First-principles data

In4Al2N3P3 (space group Cm, No. 8) | r2SCAN | D(E) averaged from about 0.4 eV below to about 0.4 eV above EF 0.089 states/eV per atom
Nb2IrCo3 (space group P63/mmc, No. 194) | HSE12s | calculated band gap Eg 0.00 eV
CaMgZn2Al(100) slab (space group I-4m2, No. 119), 12.6 Å thin film | PBEsol | D(E) averaged from about 0.2 eV below to about 0.2 eV above EF 0.608 states/eV per atom
K3NbSe2Te2(110) slab (space group Fmm2, No. 42), 8.1 Å thin film | r2SCAN | surface energy σ 0.20 J m-2